Simulation summary

r²SCAN+rVV10 gives Ba2GaGeAs (No. 11) a bulk over shear modulus of 2.50, a longitudinal sound speed of 2.87 km/s, a transverse sound speed of 1.47 km/s, a mean sound speed of 1.65 km/s, a Debye temperature of 153 K and a minimum lattice thermal conductivity of 0.31 W/(m K).